Calculated properties

Task: estimate the r²SCAN result for Cu2PdSc2 in I4/mmm.
Answer: V/N 16.1 Å³/atom

Q: What does r²SCAN give for As2HgSn in Cm?
A: The density of states N(E) averaged over approximately EF ± 0.2 eV is 0.195 states/eV per atom and the average Fermi velocity is 4.078 10⁵ m/s.

Task: estimate the PBEsol result for BiLaS in P4/nmm ((001)-plane biaxial strain: -2.4%).
Answer: V/N 26.0 Å³/atom

Q: What does r2SCAN+rVV10 give for an ultrathin sheet of CdO6Sn5 (remark: doubtful)?
A: The electron affinity is 3.31 eV.